Crystal	System	Functional	Remark	Share of the CBM partial charge density in layer 5 from the bottom [%]	Share of the CBM partial charge density in layer 6 from the bottom [%]
a 6-layer stack of WSe2 in AbA BcB CaC AbA BcB CaC stacking	sites lettered from the bottom, anions in capitals	HSE06 on r2SCAN+rVV10 geometries	not checked against measurements	3	1